Calculated properties

Q: What does r²SCAN give for Th4SnO6 (space group I4/mmm)?
A: The mass density is 9.91 g/cc, the formation energy ΔE_cp relative to the most competing phases is 9 meV atom⁻¹, the cohesion energy is 7.55 eV atom⁻¹ and the electronic DOS g(E_F) is 0.06 per eV per atom.

Q: What does r²SCAN give for HoPtAl2 (space group Cmcm)?
A: The mass density is 9.18 g/cc, the formation energy ΔE_cp relative to the most competing phases is -21 meV atom⁻¹ and the electronic DOS g(E_F) is 0.33 per eV per atom.